First-principles data

Compound; Space group; Method; Result
Rh₂MnHf; No. 123; r²SCAN; "EFG V_zz (Hf) -2.68 ×10²¹ V/m²; EFG asymmetry (Hf) 0.00; Hf NQCC (absolute value) 218 MHz; highest pure quadrupole resonance frequency of hafnium 46.8 MHz; EFG V_zz (Mn) -1.20 ×10²¹ V/m²; EFG asymmetry (Mn) 0.00"
VP2O7; P-1; r2SCAN+U; "EFG V_zz (V) 6.89 ×10²¹ V/m²; EFG asymmetry (V) 0.18; V NQCC (absolute value) 8.66 MHz; highest pure quadrupole resonance frequency of vanadium 1.85 MHz"
CsRuP₂O₈; No. 147; r²SCAN; "EFG V_zz (Cs) 6.21 ×10²¹ V/m²; EFG asymmetry (Cs) 0.02; Cs NQCC (absolute value) 0.515 MHz; highest pure quadrupole resonance frequency of cesium 0.110 MHz; EFG V_zz (Ru) -1.21 ×10²¹ V/m²; EFG asymmetry (Ru) 0.56"
Fe₂SbCl₈; No. 12; r2SCAN+U+rVV10; "EFG V_zz (Fe) 9.97 ×10²¹ V/m²; EFG asymmetry (Fe) 0.66; EFG V_zz (Sb) -5.98 ×10²¹ V/m²; EFG asymmetry (Sb) 0.19; Sb NQCC (absolute value) 78.5 MHz; highest pure quadrupole resonance frequency of antimony 23.4 MHz"
Ga₃Cu₂Y₃; No. 63; r²SCAN; "EFG V_zz (Cu) 3.24 ×10²¹ V/m²; EFG asymmetry (Cu) 0.16; Cu NQCC (absolute value) 17.2 MHz; highest pure quadrupole resonance frequency of copper 8.66 MHz"
InTiY₂N; No. 123; r²SCAN; "EFG V_zz (In) -5.11 ×10²¹ V/m²; EFG asymmetry (In) 0.00; In NQCC (absolute value) 95.4 MHz; highest pure quadrupole resonance frequency of indium 15.9 MHz; EFG V_zz (N) -2.37 ×10²¹ V/m²; EFG asymmetry (N) 0.00"
La2Ir4InSn3; P-4m2; r²SCAN; "EFG V_zz (La) 5.84 ×10²¹ V/m²; EFG asymmetry (La) 0.02; La NQCC (absolute value) 29.1 MHz; highest pure quadrupole resonance frequency of lanthanum 6.24 MHz; EFG V_zz (In) -4.24 ×10²¹ V/m²; EFG asymmetry (In) 0.00"
AcTlGeS₄; No. 11; r2SCAN+rVV10; "EFG V_zz (Tl) 5.26 ×10²¹ V/m²; EFG asymmetry (Tl) 0.38; EFG V_zz (Ac) -16.1 ×10²¹ V/m²; EFG asymmetry (Ac) 0.95; EFG V_zz (Ge) -3.36 ×10²¹ V/m²; EFG asymmetry (Ge) 0.81"
Y4MgAu5; P4/mmm; r²SCAN; "EFG V_zz (Mg) -0.14 ×10²¹ V/m²; EFG asymmetry (Mg) 0.00; Mg NQCC (absolute value) 0.677 MHz; highest pure quadrupole resonance frequency of magnesium 0.203 MHz"
ScBiO₄; No. 13; r²SCAN; "EFG V_zz (Bi) -11.3 ×10²¹ V/m²; EFG asymmetry (Bi) 0.09; Bi NQCC (absolute value) 115 MHz; highest pure quadrupole resonance frequency of bismuth 19.2 MHz; EFG V_zz (Sc) 1.81 ×10²¹ V/m²; EFG asymmetry (Sc) 0.45"
WC-type molybdenum mononitride; No. 187; r²SCAN; "EFG V_zz (Mo) 5.82 ×10²¹ V/m²; EFG asymmetry (Mo) 0.00; Mo NQCC (absolute value) 3.10 MHz; highest pure quadrupole resonance frequency of molybdenum 0.929 MHz; EFG V_zz (N) 0.09 ×10²¹ V/m²; EFG asymmetry (N) 0.00"
ScPdCuSi2; I-4m2; r²SCAN; "EFG V_zz (Sc) 0.97 ×10²¹ V/m²; EFG asymmetry (Sc) 0.00; Sc NQCC (absolute value) 5.18 MHz; highest pure quadrupole resonance frequency of scandium 1.11 MHz; EFG V_zz (Pd) -0.96 ×10²¹ V/m²; EFG asymmetry (Pd) 0.00"
Al₂Ru₂LaB; No. 123; r²SCAN; "EFG V_zz (La) -15.0 ×10²¹ V/m²; EFG asymmetry (La) 0.00; La NQCC (absolute value) 74.6 MHz; highest pure quadrupole resonance frequency of lanthanum 16.0 MHz; EFG V_zz (Ru) -5.60 ×10²¹ V/m²; EFG asymmetry (Ru) 0.62"
Sn₃RhY₃Ge₂; No. 189; r²SCAN; "EFG V_zz (Y) -1.52 ×10²¹ V/m²; EFG asymmetry (Y) 0.28; EFG V_zz (Rh) 0.82 ×10²¹ V/m²; EFG asymmetry (Rh) 0.00; EFG V_zz (Sn) -15.4 ×10²¹ V/m²; EFG asymmetry (Sn) 0.01"
RhBa₈P₃I₄; No. 166; r2SCAN+rVV10; "EFG V_zz (Rh) -0.89 ×10²¹ V/m²; EFG asymmetry (Rh) 0.00; EFG V_zz (P) 1.50 ×10²¹ V/m²; EFG asymmetry (P) 0.10"
InCo₂MnC; No. 123; r²SCAN; "EFG V_zz (Mn) -10.8 ×10²¹ V/m²; EFG asymmetry (Mn) 0.02; Mn NQCC (absolute value) 86.5 MHz; highest pure quadrupole resonance frequency of manganese 25.9 MHz; EFG V_zz (Co) -1.60 ×10²¹ V/m²; EFG asymmetry (Co) 0.89"
Mn₂K₃I₂Cl₅; No. 139; r2SCAN+U+rVV10; "EFG V_zz (Mn) -0.37 ×10²¹ V/m²; EFG asymmetry (Mn) 0.00; Mn NQCC (absolute value) 2.92 MHz; highest pure quadrupole resonance frequency of manganese 0.877 MHz; EFG V_zz (I) 17.1 ×10²¹ V/m²; EFG asymmetry (I) 0.00"
HfMgNa₂S₄; No. 10; r²SCAN; "EFG V_zz (Mg) 0.62 ×10²¹ V/m²; EFG asymmetry (Mg) 0.11; Mg NQCC (absolute value) 3.00 MHz; highest pure quadrupole resonance frequency of magnesium 0.899 MHz; EFG V_zz (Hf) -13.7 ×10²¹ V/m²; EFG asymmetry (Hf) 0.13"
LiFePuO6; P42nm; r2SCAN+U; "EFG V_zz (Li) -0.099 ×10²¹ V/m²; EFG asymmetry (Li) 0.98; Li NQCC (absolute value) 0.096 MHz; highest pure quadrupole resonance frequency of lithium 0.055 MHz; EFG V_zz (Fe) 4.64 ×10²¹ V/m²; EFG asymmetry (Fe) 0.09"
lanthanum ditelluride (LaTe₂); No. 129; r2SCAN+rVV10; "EFG V_zz (La) -2.22 ×10²¹ V/m²; EFG asymmetry (La) 0.00; La NQCC (absolute value) 11.1 MHz; highest pure quadrupole resonance frequency of lanthanum 2.37 MHz"
CaIr; P63/mmc; r²SCAN; "EFG V_zz (Ca) 2.87 ×10²¹ V/m²; EFG asymmetry (Ca) 0.00; Ca NQCC (absolute value) 2.84 MHz; highest pure quadrupole resonance frequency of calcium 0.608 MHz"
SnIn₂SiP₄; No. 42; r²SCAN; "EFG V_zz (In) -5.77 ×10²¹ V/m²; EFG asymmetry (In) 0.23; In NQCC (absolute value) 108 MHz; highest pure quadrupole resonance frequency of indium 17.9 MHz; EFG V_zz (Sn) -5.94 ×10²¹ V/m²; EFG asymmetry (Sn) 0.11"
FrH₂PO₂; No. 62; r²SCAN; "EFG V_zz (Fr) 7.63 ×10²¹ V/m²; EFG asymmetry (Fr) 0.73; EFG V_zz (P) -2.31 ×10²¹ V/m²; EFG asymmetry (P) 0.34; EFG V_zz (O) 7.13 ×10²¹ V/m²; EFG asymmetry (O) 0.19"
RuPbLi₂Cl₈; No. 2; r2SCAN+rVV10; "EFG V_zz (Ru) 15.4 ×10²¹ V/m²; EFG asymmetry (Ru) 0.70; Ru NQCC (absolute value) 171 MHz; highest pure quadrupole resonance frequency of ruthenium 47.5 MHz"
GaPtZr₆; No. 200; r²SCAN; "EFG V_zz (Zr) 13.1 ×10²¹ V/m²; EFG asymmetry (Zr) 0.55; Zr NQCC (absolute value) 55.8 MHz; highest pure quadrupole resonance frequency of zirconium 15.9 MHz; EFG V_zz (Pt) 0.00 ×10²¹ V/m²; EFG V_zz (Ga) 0.00 ×10²¹ V/m²"
Pb₃OSeS; No. 11; r2SCAN+rVV10; "EFG V_zz (O) 1.96 ×10²¹ V/m²; EFG asymmetry (O) 0.45; O NQCC (absolute value) 1.21 MHz; highest pure quadrupole resonance frequency of oxygen 0.351 MHz; EFG V_zz (Se) -8.15 ×10²¹ V/m²; EFG asymmetry (Se) 0.06"
6H-A NiBa₃Sb₂O₉; -; r2SCAN+U; "EFG V_zz (Ni) -0.088 ×10²¹ V/m²; EFG asymmetry (Ni) 0.13; Ni NQCC (absolute value) 0.344 MHz; highest pure quadrupole resonance frequency of nickel 0.172 MHz; EFG V_zz (Sb) 1.38 ×10²¹ V/m²; EFG asymmetry (Sb) 0.10"
Sc2FeNiC; P4/mmm; r²SCAN; "EFG V_zz (Ni) 2.22 ×10²¹ V/m²; EFG asymmetry (Ni) 0.00; Ni NQCC (absolute value) 8.70 MHz; highest pure quadrupole resonance frequency of nickel 4.35 MHz; EFG V_zz (C) -2.12 ×10²¹ V/m²; EFG asymmetry (C) 0.00"
CaRb₂CsF₅; No. 71; r²SCAN; "EFG V_zz (Cs) 8.24 ×10²¹ V/m²; EFG asymmetry (Cs) 0.22; Cs NQCC (absolute value) 0.683 MHz; highest pure quadrupole resonance frequency of cesium 0.146 MHz; EFG V_zz (Rb) -4.65 ×10²¹ V/m²; EFG asymmetry (Rb) 0.44"
Al₂Ga₃La₂; No. 63; r²SCAN; "EFG V_zz (Al) -1.01 ×10²¹ V/m²; EFG asymmetry (Al) 0.14; Al NQCC (absolute value) 3.59 MHz; highest pure quadrupole resonance frequency of aluminum 1.07 MHz"
ThLiNaS₃; No. 11; r²SCAN; "EFG V_zz (Na) 0.23 ×10²¹ V/m²; EFG asymmetry (Na) 0.39; Na NQCC (absolute value) 0.566 MHz; highest pure quadrupole resonance frequency of sodium 0.290 MHz; EFG V_zz (Li) 0.073 ×10²¹ V/m²; EFG asymmetry (Li) 0.06"
TlRb₂As; No. 11; r2SCAN+rVV10; "EFG V_zz (Tl) 68.5 ×10²¹ V/m²; EFG asymmetry (Tl) 0.28; EFG V_zz (As) 4.20 ×10²¹ V/m²; EFG asymmetry (As) 0.31; As NQCC (absolute value) 31.6 MHz; highest pure quadrupole resonance frequency of arsenic 16.1 MHz"